Simulation summary

Crystal, System, Functional, Remark, "ΔE_ads, reactive, from the gas phase (exothermic < 0) [eV]"
"SiH2Cl2 adsorbed on AlN(10-10), with one F on each top Al and one H on each top N", "coverage 1.08 per nm², reacted: split into SiH2FCl (with F from the surface, unbound) and Cl (on Al), 1 Si-Cl bond opened", HSE06-D3//r2SCAN+rVV10, not checked against measurements; other products may be lower, -0.80
SiH2(NHtBu)2 adsorbed on bare wurtzite ZnO(10-10), "coverage 0.54 per nm², reacted: split into SiC8H21N2 (on O and Zn) and H (on Zn), 1 Si-H bond opened", ωB97M-V//r2SCAN+rVV10, not checked against measurements; other products may be lower, -3.27
WF6 adsorbed on bare amorphous HfO2, "coverage 0.84 per nm², reacted: split into WF5 (on Hf and O) and F (on Hf), 1 W-F bond opened", ωB97M-V//r2SCAN+rVV10, "not checked against measurements; one small patch, and a learned potential made the glass; other products may be lower", -3.44